formula; functional; remark; result; experiment
β-Ga2O3/β-Al1.5In0.5O3 on β-Al0.75In0.25GaO3(010); a dielectric-dependent hybrid + spin-orbit coupling; this method failed a lab check: barrier for holes; hole barrier from the first layer into the second 0.237 eV; -
β-Ga1.75Al0.25O3–β-Ga0.75Al1.25O3 heterointerface (substrate: β-Ga1.75Al0.25O3(001)); a dielectric-dependent hybrid + spin-orbit coupling; this method failed a lab check: barrier for holes; hole barrier from the first layer into the second 0.174 eV; -
Fm-3m Cu(100) on C2/m Al2O3(100); r²SCAN+rVV10 with HSE06 band edges; this method failed a lab check: a barrier's change between two metals on one substrate; "electron barrier 2.55 eV; hole barrier 4.08 eV"; Cu on Al2O3 (amorphous): Schottky barrier for electrons 3.6 eV (ALD film on (100) Si, not crystallized, internal photoemission)
ZnSe/GaAs0.9375P0.0625 on Ge(110); HSE06 + spin-orbit coupling; -; "hole barrier from the first layer into the second -0.929 eV; theoretical first layer's gap 2.319 eV; theoretical second layer's gap 1.350 eV"; -
F-43m BAs(111)B on P63/mmc InSe(0001); r²SCAN+rVV10; -; "work of separation 0.23 J/m²; shortest distance across 3.48 Å"; -
C2/m Ni3Sn4(001) on Fm-3m RbCl(100); r²SCAN+rVV10; -; "shortest distance across 2.53 Å; interface dipole 1.21 eV"; -
rhombohedral AgScO2(01-12) on tetragonal Rb2CaH4(001); r²SCAN+rVV10; -; "work of separation 0.51 J/m²; shortest distance across 2.26 Å; interface dipole 1.50 eV"; -
GaN/a-Y0.7Ti0.3O1.65 interface; r²SCAN with hybrid band edges; a learned potential made the glass; hole barrier 1.059 eV; -
4H-SiC/a-Si0.8Nd0.2O1.9 interface; dielectric-dependent PBE0; "a learned potential made the glass; 4f levels left out"; theoretical insulator gap 7.942 eV; -
Ru2Si on c-BN(110); r²SCAN with HSE06 band edges; this method failed its lab check; "electron barrier 3.05 eV; hole barrier 2.73 eV"; -
Cmcm NiB(010) on Fm-3m PmPo(100); r²SCAN+rVV10; -; "work of separation 1.75 J/m²; shortest distance across 2.75 Å; contact potential 1.94 eV"; -
P4/nmm SnO(001) on F-43m InP(100); r²SCAN+rVV10 with HSE06 band edges; -; "valence offset (film less substrate) 0.71 eV; conduction offset (film less substrate) -0.43 eV"; -
film of orthorhombic BeAl2O4(100) on orthorhombic AlInN2(110) [wurtzite (10-10)]; r²SCAN+rVV10 with HSE06 band edges; -; "valence offset (film less substrate) -1.51 eV; conduction offset (film less substrate) 4.38 eV"; -
monolayer WSi2N4 on Ru(11-20); r²SCAN+rVV10 with HSE06 band edges; this method failed a lab check: a barrier's change between two contacts, against spectra; "electron barrier 0.615 eV; hole barrier 2.079 eV"; -
AuGa on top of Ge(110); DFT-r2SCAN; -; interface energy 0.64 J/m²; -
hexagonal Zr(0001) on tetragonal CuAlSe2(101); r²SCAN+rVV10; this method failed a lab check: work of separation; work of separation 2.22 J/m²; -